Computed values

formula, system, theory, remark, core-level Zr 3d binding-energy shift (relative to the same atom without the defect) [eV]
(100)-oriented orthorhombic Hf0.5Zr0.5O2 on amorphous SiO2, Zr atom (bonded to 6 O at 1.99 to 2.26 Å; 2.1 Å from the defect's centre; 4.1 Å into the orthorhombic Hf0.5Zr0.5O2 from the interface) at an O vacancy (charge 0; 5.9 Å into the orthorhombic Hf0.5Zr0.5O2 from the interface) in a stack, r²SCAN ΔSCF on HSE06 geometries, atoms' shifts narrowly missed their lab check; one small model of the interface; the alloy is an ordered stand-in, -0.89